Calculated properties

perfect crystal of C11b MoSi2, mode I loading normal to (112) at 0 K, fixed cross-section, no shear, slip suppressed by the minimum cell size, tension positive | r2SCAN | normal stress σ at a strain of 0%: 0.0 GPa | normal stress σ at a strain of 3%: 13.0 GPa | normal stress σ at a strain of 6%: 22.9 GPa | normal stress σ at a strain of 9%: 30.2 GPa | normal stress σ at a strain of 12%: 34.9 GPa | normal stress σ at a strain of 15%: 36.9 GPa
symmetric [1-100]-tilt grain boundary on (11-21) in hcp Ti, tension ⊥ GB, T = 0 K, fixed lateral cell, 36-site bicrystal, min. width 5.1 Å, GB–GB distance 13 Å, E_cut 520 eV, ε vs. clean bicrystal length, tension > 0 | RPBE (remark: a lower structure of the boundary may exist; the cell's two boundaries interact) | normal stress σ at a strain of 30%: 15.9 GPa
substitutional tungsten impurity at the Σ5 (210)[001] symmetric tilt grain boundary in face-centered cubic copper, 0.14 nm² of GB area per W atom, stretched perpendicular to the GB plane at 0 K, in-plane lattice parameters fixed, bicrystal of 30 sites, 3.6 Å minimum width, GBs 12 Å apart, strain measured from the undoped bicrystal length, tension taken as positive | PBEsol | normal stress σ at a strain of 18%: 21.5 GPa | normal stress σ at a strain of 21%: 22.5 GPa | normal stress σ at a strain of 24%: 22.9 GPa | normal stress σ at a strain of 27%: 23.0 GPa | normal stress σ at a strain of 27.75%: 23.0 GPa | normal stress σ at a strain of 28.5%: 22.8 GPa
defect-free single crystal of WC-type TaN, mode I loading normal to (0001) at 0 K, fixed cross-section, no shear, slip suppressed by the minimum cell size, tension positive | PBEsol | normal stress σ at a strain of 33.75%: 112.7 GPa | normal stress σ at a strain of 34.5%: 112.4 GPa | normal stress σ at a strain of 36%: 111.5 GPa | normal stress σ at a strain of 39%: 108.2 GPa | normal stress σ at a strain of 42%: 103.6 GPa